Computed values

PET-OMat-S (machine-learned potential) run on MnP-type FeP (space group Pnma), -2% biaxial strain in the (010) plane finished: strain energy Es = 9.322 meV per atom, avg. in-plane stress (+ = tension) = -5.660 GPa
rev-vdW-DF2 run on HfSSe (space group P3m1), +0.5% biaxial strain in the (0001) plane finished: strain energy Es = 0.579 meV per atom, avg. in-plane stress (+ = tension) = 0.793 GPa
rigid-ion Morse (force field) run on t-ZrO₂, +2% [100] uniaxial strain, lateral dimensions fixed (remark: doubtful: this method may have relaxed the cell to another structure than the given one) finished: strain energy Es = 6.613 meV per atom, uniaxial stress (+ tensile, − compressive) = 9.378 GPa
PET-OMat-S (machine-learned potential) run on Co4NiSi10 (space group Immm), +3.6% shear strain between [100] and [001] finished: strain energy Es = 2.459 meV per atom, shear stress component = 1.688 GPa
DFT-PBEsol run on Hf3Ru3As2P (space group P-6), +3% biaxial strain in the (11-20) plane, other dimensions held (remark: doubtful) finished: strain energy Es = 39.06 meV per atom
GFN1-xTB (tight binding) run on alpha-Ti (space group P6₃/mmc), biaxial ε∥ = -2.4%, (0001) plane finished: strain energy Es = 17.78 meV per atom, avg. in-plane stress (+ = tension) = -7.122 GPa
PET-OMAD-S (machine-learned potential) run on ReO3-type WO₃, biaxial ε∥ = -0.5%, (001) plane finished: strain energy Es = 1.420 meV per atom, avg. in-plane stress (+ = tension) = -3.353 GPa
Stillinger-Weber (force field) run on Hg₄ZnSe₅ (space group R3m), biaxial ε∥ = +0.5%, (0001) plane finished: strain energy Es = 0.394 meV per atom, avg. in-plane stress (+ = tension) = 0.469 GPa
DFT (LDA) run on Pb₅S₃Te₂ (space group I4/mmm), biaxial ε∥ = +0.75%, (110) plane finished: strain energy Es = 1.429 meV per atom, avg. in-plane stress (+ = tension) = 1.108 GPa
MACE-MPA-0+D3(BJ) (machine-learned potential) run on CaMg₂Sb₂ (space group P3̄m1), +2.4% axial strain in the [11̄00] direction finished: strain energy Es = 3.074 meV per atom, uniaxial stress (+ tensile, − compressive) = 1.484 GPa
GFN1-xTB (tight binding) run on willemite-II Si₃N₄, +2% axial strain in the [111] direction finished: strain energy Es = 4.150 meV per atom, uniaxial stress (+ tensile, − compressive) = 6.373 GPa
PET-OMAD-S (machine-learned potential) run on MoP₂ (space group C2/m), biaxial ε∥ = +3%, (001) plane finished: strain energy Es = 24.02 meV per atom, avg. in-plane stress (+ = tension) = 8.454 GPa
DFT-PBE run on ScVPSb (space group P63mc), +2.25% shear strain between [0001] and [11-20] finished: strain energy Es = 2.752 meV per atom, shear stress component = 2.090 GPa
PET-OMat-S (machine-learned potential) run on MnNiAl (space group P63/mmc), -1% uniaxial strain along [1-100] finished: strain energy Es = 0.835 meV per atom, uniaxial stress (+ tensile, − compressive) = -2.164 GPa
PET-MAD-S 1.6 (machine-learned potential) run on YInF₆ (space group P4/mmm), biaxial ε∥ = -0.75%, (110) plane finished: strain energy Es = 0.916 meV per atom, avg. in-plane stress (+ = tension) = -1.038 GPa
MACE-MPA-0 (machine-learned potential) run on Ti4HgPbC2 (space group P-6m2), -0.5% biaxial strain in the (11-20) plane finished: strain energy Es = 0.633 meV per atom, avg. in-plane stress (+ = tension) = -1.324 GPa
MACE-MPA-0 (machine-learned potential) run on rock-salt AlN, biaxial ε∥ = -1%, (111) plane finished: strain energy Es = 3.657 meV per atom, avg. in-plane stress (+ = tension) = -7.260 GPa
PET-OMat-S (machine-learned potential) run on CoPt₂Ni (space group Pmmm), biaxial ε∥ = -1.5%, (100) plane finished: strain energy Es = 6.976 meV per atom, avg. in-plane stress (+ = tension) = -5.634 GPa
rigid-ion Morse (force field) run on BaSrTi2O6 (space group Cm), +0.8% biaxial strain in the (010) plane (remark: doubtful) finished: strain energy Es = 1.716 meV per atom, avg. in-plane stress (+ = tension) = 2.717 GPa
EAM (force field) run on Fe₂CoNi (space group P2/m), +2% [010] uniaxial strain, lateral dimensions fixed finished: strain energy Es = 4.045 meV per atom, uniaxial stress (+ tensile, − compressive) = 5.580 GPa
rev-vdW-DF2 run on VPbS₂ (space group P6₃/mmc), (112̄0) biaxial strain, ε∥ = -3%, ε⊥ = 0 finished: strain energy Es = 25.22 meV per atom, avg. in-plane stress (+ = tension) = -7.009 GPa
DFT-PBEsol run on GaAlN₂ (space group R3m), biaxial ε∥ = +1%, (112̄0) plane finished: strain energy Es = 2.877 meV per atom, avg. in-plane stress (+ = tension) = 4.177 GPa
PBE+D3(BJ) run on hexagonal Na₃Sb, biaxial ε∥ = +0.75%, (0001) plane finished: strain energy Es = 0.610 meV per atom, avg. in-plane stress (+ = tension) = 0.461 GPa
PET-OMat-S (machine-learned potential) run on Hg₃SSeTe (space group P3m1), (0001) biaxial strain, ε∥ = +1.6%, ε⊥ = 0 finished: strain energy Es = 4.313 meV per atom, avg. in-plane stress (+ = tension) = 1.333 GPa
DFT-r2SCAN run on CdGa₂S₄ (space group Fd3̄m), +1.2% axial strain in the [001] direction finished: strain energy Es = 0.249 meV per atom, uniaxial stress (+ tensile, − compressive) = 0.371 GPa
PET-OMat-S (machine-learned potential) run on MgZn₇O₈ (space group Pm), (010) biaxial strain, ε∥ = +1.6%, ε⊥ = 0 finished: strain energy Es = 5.411 meV per atom, avg. in-plane stress (+ = tension) = 4.257 GPa
CHGNet 0.3.0 (machine-learned potential) run on TiSiO₄ (space group C2), (001) biaxial strain, ε∥ = +2%, ε⊥ = 0 finished: strain energy Es = 11.04 meV per atom, avg. in-plane stress (+ = tension) = 4.223 GPa
rev-vdW-DF2 run on 2H-Ge, (0001) biaxial strain, ε∥ = +3.6%, ε⊥ = 0 finished: strain energy Es = 28.04 meV per atom, avg. in-plane stress (+ = tension) = 4.742 GPa
DFT-PBE run on In₂GaPAs₂ (space group Imm2), biaxial ε∥ = +1.5%, (100) plane finished: strain energy Es = 4.217 meV per atom, avg. in-plane stress (+ = tension) = 1.699 GPa
DFT (LDA) run on In₄AlP₂Sb₃ (space group Imm2), biaxial ε∥ = -0.5%, (001) plane finished: strain energy Es = 0.360 meV per atom, avg. in-plane stress (+ = tension) = -0.395 GPa
MACE-MPA-0 (machine-learned potential) run on Mg2PCl (space group R3m), +2.4% biaxial strain in the (0001) plane, other dimensions held finished: strain energy Es = 9.125 meV per atom, avg. in-plane stress (+ = tension) = 2.301 GPa
DFT-PBEsol run on Si₃C₂Ge (space group Imm2), biaxial ε∥ = -3%, (001) plane (remark: doubtful) finished: strain energy Es = 22.31 meV per atom